r²SCAN gives ReMn3As4 (space group Pm) a shear modulus μ of 53 GPa and an E of 134 GPa.
r²SCAN gives MnCo8 (space group I4/mmm) a width of the energy window where the principal components of Re ε differ in sign of 0.00 eV, a chroma of 5, a lightness index L* of 83, a red–green coordinate a* of 1, a CIE 1976 colour parameter b* of 5 and a minimum plasma frequency over polarization directions of 6.13 eV.